First-principles data

- interfacial Cu in coherently matched Ir(111)/Ru(0001), areal solute density 1/0.77 nm⁻², commensurate 1:1 surface cells, θ = 0°, ε(Ru) = 0.5%, 0.5%: r2SCAN meta-GGA (remark: not checked against measurements; an idealized interface, with no sites tried inside the Ru; the conductor would break within itself first) solute free-surface segregation energy, Ir fracture surface vs bulk Ir substitutional site (negative if favourable) -0.34 eV
- Co-segregated Ir(111)/wz-AlN(0001̄) coincidence interface, N-terminated, one impurity atom per 0.77 nm², near-coincidence match of 4:3 surface cells, in-plane rotation 30°, misfit accommodated by straining AlN 1% and 1%: r2SCAN meta-GGA (remark: not checked against measurements; an idealized interface, with no sites tried inside the AlN; the fracture surfaces are metastable; includes a transfer of charge that parted faces wouldn't have) free-surface segregation energy of a solute from a substitutional site in bulk Ir to the AlN fracture surface (negative if bound) -0.88 eV